Computed values

hydroxyl-covered m-HfO2(-111) with terminal OH at 2.3/nm², bridging OH at 2.3/nm² and H2O at 2.3/nm², surface O atom (bonded to 2 H and Hf; accepting an H bond from O, donating an H bond to N, donating an H bond to O; 0.3 Å below the adsorbate-free surface's top heavy atom) beside reacted Hf(NMe2)4 (split into C6H19HfN3 (with H from the slab, on Hf and O) and C2H7N (with H from the slab, with no bond to the surface)), adsorbed at a surface density of 0.76 × 10¹⁴ per cm²
functional: r2SCAN+rVV10
remark: other products may be lower
shortest bond length O-H: 0.99 Å
longest bond length O-H: 1.04 Å
bond length O-Hf: 2.23 Å
hydrogen-bond length from H to its acceptor (accepted from O): 2.10 Å
hydrogen-bond length from H to its acceptor (donated to O): 1.72 Å
hydrogen-bond length from H to its acceptor (donated to N): 1.60 Å

α-Al2O3(0001) after hydroxylation, with 5.1 OH/nm² in terminal and 5.1 OH/nm² in bridging positions, surface O atom (bonded to 2 H and Al; donating an H bond to Cl; level with the adsorbate-free surface's top heavy atom; one of 2 alike) beside reacted HCl (split into Cl (with no bond to the surface) and H (on O)), adsorbed at a surface density of 0.73 × 10¹⁴ per cm²
functional: r2SCAN+rVV10
remark: other products may be lower
shortest bond length O-H: 0.97 Å
longest bond length O-H: 1.02 Å
bond length O-Al: 1.85 Å
hydrogen-bond length from H to its acceptor (donated to Cl): 1.89 Å